Calculations on cubic Zn2Y [Fd-3m] (using the HfZn2 cell parameters) with PBEsol yield a calculated VBM–CBM gap of 0.0 eV.